| compound | symmetry | case | method | remark | result |
|---|---|---|---|---|---|
| FeRuGa | Cm | - | GGA-PBEsol | not the ground state | electronic density of states near the Fermi level (within about 0.4 eV) 0.871 states/eV per atom; spin polarization near E_F 2.11 %; max. atomic spin moment m_s 2.299 μ_B; energy relative to the Amm2 ordering -20.02 meV atom⁻¹ |
| HfRhPb | Pnma | at the lattice parameters of HfRhGe | HISS | - | electronic density of states near the Fermi level (within about 0.4 eV) 0.344 states/eV per atom |
| GeC2As4 | Pn-3m | - | GGA-PBEsol | - | electronic density of states near the Fermi level (within about 0.4 eV) 0.842 states/eV per atom |
| In3N2Sb | P31m | - | HSE | - | electronic density of states near the Fermi level (within about 0.4 eV) 0.153 states/eV per atom |
| Sc3P2Bi | P6_3/mmc | [0001] axis strained uniaxially by -4.5% | optB88-vdW | doubtful: the average over energy may be far from the value at the Fermi level itself, and can even change the other way | electronic density of states near the Fermi level (within about 0.4 eV) 0.376 states/eV per atom |
| CrPt12Zn3 | P4/mmm | -1.5% (001) biaxial strain, out-of-plane dimension fixed | r²SCAN | - | electronic density of states near the Fermi level (within about 0.4 eV) 0.762 states/eV per atom; spin polarization near E_F 13.49 %; max. atomic spin moment m_s 2.913 μ_B; strain-induced change in total energy 11.16 meV atom⁻¹; average in-plane stress (σ_xx + σ_yy)/2 (tensile > 0) -8.521 GPa |
| CuGeSiP3 | Cm | ε_biax = -2.25% in the (100) plane | GGA-PBEsol | - | electronic density of states near the Fermi level (within about 0.4 eV) 0.196 states/eV per atom; strain-induced change in total energy 10.49 meV atom⁻¹; average in-plane stress (σ_xx + σ_yy)/2 (tensile > 0) -4.160 GPa |
| NiNbGe2 | P4/nmm | AFM, alternating (100) planes | r²SCAN | doubtful: the average over energy may be far from the value at the Fermi level itself, and can even change the other way | electronic density of states near the Fermi level (within about 0.4 eV) 0.586 states/eV per atom |
| Al4Ti3C6 | R-3m | - | OFR2 | - | electronic density of states near the Fermi level (within about 0.4 eV) 0.165 states/eV per atom |
| TaW4S9Te | R3m | - | rev-vdW-DF2 | - | electronic density of states near the Fermi level (within about 0.4 eV) 0.171 states/eV per atom |
| ScCrO4 | I41/amd | no spin | OFR2 | - | electronic density of states near the Fermi level (within about 0.4 eV) 0.766 states/eV per atom |
| TiAl3Cu12 | Fmm2 | [100] axis strained uniaxially by +1% | optPBE-vdW | - | electronic density of states near the Fermi level (within about 0.4 eV) 0.325 states/eV per atom |